Computed values

When C on N's site next to Ti on Al's site in wurtzite AlN in P63mc (charge -1, spin 1/2, about Cs symmetry, nucleus: Al with 1 C at 1.89 Å and 3 N at 1.90 to 1.91 Å, 3.14 Å from the atom with the most spin, mean of 2 alike) is calculated with HSE06 (remark: the isotropic part lacks core polarization), the isotropic ²⁷Al hyperfine coupling a is 6.81 MHz and the axial ²⁷Al hyperfine coupling b (A∥ = a + 2b) is 1.01 MHz.